DFT results

formula & space group & case & functional & remark & result \\
\hline
La6FeCoSn2 & I4mm & -3% uniaxial strain along [100] & optB88-vdW & - & electronic density of states near the Fermi level (within about 0.2 eV) 0.663 states/eV per atom \\
Mo$_{3}$TiSe$_{2}$Te$_{6}$ & P3m1, No. 156 & - & LAK & - & electronic density of states near the Fermi level (within about 0.4 eV) 0.234 states/eV per atom \\
C$_{18}$H$_{10}$O$_{2}$ & P2$_{1}$/c, No. 14 & - & HSE06+D3(BJ) & - & theoretical lowest direct bandgap 3.587 eV \\
InYCO & P6$_{3}$mc, No. 186 & - & AM05 & - & enthalpy of formation -1.12 eV per atom \\
ordered Zr$_{0.5}$Ti$_{1.5}$B & Cm, No. 8 & - & r²SCAN & - & V/N 14.0 Å^3/atom \\
In$_{2}$Si$_{2}$P$_{3}$Br$_{3}$ & - & sheet, in the unit cell of Al$_{2}$Si$_{2}$P$_{3}$Br$_{3}$ & N12-SX & doubtful & electron affinity 3.63 eV \\
AlPd$_{3}$Ni$_{3}$Ti$_{5}$ & Imm2, No. 44 & at 9 GPa & MS-PBEl & - & electronic density of states near the Fermi level (within about 0.4 eV) 0.997 states/eV per atom \\
Zn$_{2}$PdMg$_{4}$ & R$\bar{3}$m, No. 166 & - & r²SCAN & - & V/N 18.5 Å^3/atom \\